Calculated properties

Task: estimate the ωB97M-V/SMD//B3LYP-D4 result for In–P bond cleavage in In(OH)2(H2O)-PH2 (a cluster model of InP) by HF in aqueous solution (3 extra explicit H2O, [etchant] = 1 M, incoming ligand coordinates to the metal first) (remark: this method missed its lab check; the change with temperature is unreliable; the metal has fewer neighbors than in many solids, so may react far more easily than its film; the metal may hold too few waters; ωB97M-V's barriers on metals are below measured ones).
Answer: Gibbs energy barrier at 80 °C (largest rise from the reactants or any minimum reached first, even off the path) 82.0 kJ/mol and log10 of the Eyring rate per bond in s⁻¹ (80 °C, 1 mol/L of etchant) 0.7

Q: What does HISS give for Ge on Si's site next to a vacancy of Si in diamond cubic Si in Fd-3m (net spin 1 μB at charge -1 and 0 μB at charge -2, in a metastable form at charge -1) (remark: this method missed its lab check)?
A: The transition level above valence band (-1/-2) is 1.35 eV and the transition level below conduction band (-1/-2) is 0.07 eV.

Q: What does r2SCAN+rVV10 give for a surface N atom (bonded to 2 H and Al, and to Al of the adsorbate; donating 2 H bonds to N; level with the adsorbate-free surface's top heavy atom) beside the adsorbed product of the step N-H* + AlMe2(OiPr) → N-AlMe(OiPr)* + CH4 on (10-10)-oriented AlN whose outermost Al atoms each carry one NH2 and whose outermost N atoms each carry one H (θ = 1.08 nm⁻²) (remark: the product may have lower forms)?
A: The bond length N-H is 1.02 Å, the bond length N-Al is 1.88 Å, the bond length N-Al (to the adsorbate) is 1.94 Å and the shortest hydrogen-bond length from H to its acceptor (donated to N) is 2.15 Å.

Task: estimate the HSE06 on r2SCAN geometries result for the 84 O atoms in a-GaZnO (Ga:Zn = 1:2) (quenched sample no. 2, free of defects) (remark: such values missed their lab check; a learned potential made the glass).
Answer: mean size of the quadrupole coupling C_Q of ¹⁷O (over all) 3.81 MHz, mean size of the quadrupole coupling C_Q of ¹⁷O (over the 39 bonded to 3 metals) 5.01 MHz and mean size of the quadrupole coupling C_Q of ¹⁷O (over the 44 bonded to 4 metals) 2.72 MHz

Q: What does PW6B95-D3(BJ)//ωB97X-D3(BJ) give for the pre-abstraction complex for AlCl3 + SiCl3 → AlCl2 + SiCl4 (gas phase) (doublet state) (remark: not checked against measurements)?
A: The enthalpy at 298 K relative to the separated reactants is -44.0 kJ/mol.

Q: What does rev-vdW-DF2 give for CH3CC* + O* → CH2CC* + OH* on W(110) (remark: this method missed its lab check)?
A: The activation barrier from the separately adsorbed reactants is 1.72 eV.

Q: What does r2SCAN+rVV10 give for initially bare wurtzite ZnO(10-10), after adsorbing 1.5 HCl per nm² (1.34 nm² cell) (remark: from a provisional projection)?
A: The mean ICOHP of the intact back bonds to O before the modification (surface Zn bonded to 1 Cl of the added atoms) is -2.42 eV and the mean ICOHP of the intact back bonds to O after the modification (surface Zn bonded to 1 Cl of the added atoms) is -1.82 eV.

Q: What does HSE06 on r2SCAN geometries give for an In atom (bonded to 6 O; 3.56 Å from the defect) at interstitial H (charge -1; as H on metal; nearest metals Zn at 1.7 Å, In at 1.8 Å, Zn at 2.9 Å, Ga at 3.2 Å and In at 3.4 Å) in a-InGaZnO4 (cooling rate 270 K/ps) (remark: such values missed their lab check, which had only other elements; a learned potential made the glass; usually not the lowest form at this charge; includes a lasting rearrangement of the glass; the sign means little, as η is near 1)?
A: The quadrupole coupling C_Q of ¹¹⁵In is -187 MHz.